## a shorted capacitor of wurtzite Al0.67Sc0.33N (0001) between Ru(0001) electrodes, 8 cation planes thick, ordered alloy with zigzag chains of the rarer cation, hcp Ru strained to fit the film, abrupt single-domain model, with 2/3 N added for each outermost cation at its top interface, polarized toward the top interface
r2SCAN+rVV10 results
remark: not checked against measurements
polarization along the film normal for the mid-film geometry at zero electric field, with respect to the layered hexagonal structure: 109.2 μC/cm²
displacement field D in the middle of the film: 111.2 μC/cm²
εzz at the film center (relative to bulk at the same in-plane lattice): 0.5 %
average out-of-plane polar cation–anion displacement in the bulk: 0.50 Å

## shorted FeCAP made of (001)-oriented Pca21 ZrO2 and W(110) electrodes, 8 cation planes thick, bcc W strained to fit the film, abrupt single-domain model, polarization counted from cubic fluorite, with 1/2 N added for each outermost cation at its top interface, polarized toward the top interface
r2SCAN+rVV10 results
remark: not checked against measurements
polarization along the film normal for the mid-film structure at zero electric field, with respect to cubic fluorite: 52.7 μC/cm²
displacement field D in the middle of the film: 52.5 μC/cm²
εzz at the film center (relative to bulk at the same in-plane lattice): -0.1 %
average out-of-plane polar cation–anion displacement in the bulk: 0.29 Å

## a shorted capacitor of tetragonal (P4mm) PbTiO3 (001) between RuO2-ended SrRuO3(001) electrodes, 17 cation planes thick, ending in PbO, cubic perovskite SrRuO3 strained to fit the film, abrupt single-domain model, with Ca in place of all the outermost cations at its top interface, polarized away from the top interface
r2SCAN+rVV10 results
remark: not checked against measurements; a band edge is near the Fermi level in r2SCAN+rVV10, so carriers may spill into the film
zero-field polarization Pz of the local structure in the middle of the film: 62.4 μC/cm²

## shorted FeCAP made of (001)-oriented Pca21 Hf0.5Zr0.5O2 and (111)-oriented, titanium-terminated TiN electrodes, 8 cation planes thick, ordered alloy, rock-salt TiN strained to fit the film, single domain, polarization counted from cubic fluorite, with Ga in place of all the outermost cations and 1/2 O removed for each outermost cation at its top interface, polarized away from the top interface
r2SCAN+rVV10 results
remark: not checked against measurements; an interface reacted; the film became distorted at an interface
polarization along the film normal for the mid-film structure at zero electric field, with respect to cubic fluorite: 36.0 μC/cm²
displacement field D in the middle of the film: 31.3 μC/cm²
εzz at the film center (relative to bulk at the same in-plane lattice): 0.5 %

## wurtzite Ga0.67Sc0.33N(0001) capacitor with Re(0001) electrodes under short-circuit boundary conditions, 8 cation planes across the film, ordered cation sublattice with zigzag chains of the minority species, film's in-plane lattice imposed on hcp Re, no domain walls
r2SCAN+rVV10 results
remark: not checked against measurements; an interface reacted
polarization along the film normal for the mid-film geometry at zero electric field, with respect to the layered hexagonal structure: 115.7 μC/cm²
displacement field D in the middle of the film: 116.1 μC/cm²
εzz at the film center (relative to bulk at the same in-plane lattice): 0.3 %

## metal-ferroelectric-metal stack of (111)-oriented Pca2_1 Hf0.5Zr0.5O2 and Rh(111) electrodes at zero bias, ferroelectric: ordered alloy, 10 cation layers, single domain, electrodes: FCC Rh strained to the ferroelectric, interfaces: abrupt, polarization reference: cubic fluorite
r2SCAN+rVV10 results
remark: not checked against measurements
polarization along the film normal for the mid-film structure at zero electric field, with respect to cubic fluorite: 32.9 μC/cm²
displacement field D in the middle of the film: 33.1 μC/cm²
εzz at the film center (relative to bulk at the same in-plane lattice): 0.0 %
average out-of-plane polar cation–anion displacement in the bulk: 0.17 Å

## PbZr0.5Ti0.5O3(001) thin-film capacitor (polar tetragonal P4mm phase) with Co-terminated CoAl(001) electrodes at zero bias (short circuit), 17 cation planes thick, ending in (Zr,Ti)O2, ordered alloy, CsCl-type CoAl strained to fit the film, abrupt single-domain model
r2SCAN+rVV10 results
remark: not checked against measurements; a band edge is near the Fermi level in r2SCAN+rVV10, so carriers may spill into the film
zero-field polarization Pz of the local structure in the middle of the film: 75.8 μC/cm²

## Mo(110)/w-Al0.67Sc0.33N(0001)/Mo(110) capacitor in short circuit, 8 cation planes thick, ordered alloy with zigzag chains of the rarer cation, at +2% biaxial strain, bcc Mo strained to fit the film, abrupt single-domain model
r2SCAN+rVV10 results
remark: not checked against measurements; the electrode is strained by up to 5.7%
polarization along the film normal for the mid-film geometry at zero electric field, with respect to the layered hexagonal structure: 94.0 μC/cm²
displacement field D in the middle of the film: 94.8 μC/cm²
εzz at the film center (relative to bulk at the same in-plane lattice): 0.4 %